Q: What does MACE-MPA-0 (machine-learned potential) give for CoNi2Pt3Al6 [Pm] (remark: without LO-TO splitting)?
A: The maximum zone-center phonon frequency (no LO-TO splitting) is 364 cm-1.

Task: estimate the GFN1-xTB (tight binding) result for Cu7Cd [Fm-3m].
Answer: bulk modulus K 68 GPa